First-principles data

Crystal & Case & Method & Remark & O 1s binding energy shift in the initial-state approximation, relative to the O mean in the pristine film [eV] & Change in the atom's initial-state O 1s binding energy on introducing the defect [eV] \\
\hline
amorphous gallium zinc oxide with an atomic Ga:Zn ratio of 1:2 & O atom (bonded to 1 Ga and 2 Zn; 2.80 Å from the defect) at interstitial H (charge -1; as a hydroxyl; nearest metals Zn at 2.3 Å, Zn at 2.4 Å, Zn at 2.6 Å, Zn at 2.7 Å and Ga at 3.0 Å) & r²SCAN & not checked against measurements; a learned potential made the glass; metals trap two of the electrons, and in HSE06 such forms are almost never as stable as charge +1; includes a lasting rearrangement of the glass; without the cell's charged background, about 0.2 eV higher per unit of positive charge; with the core hole its sign may differ & -0.16 & 0.25 \\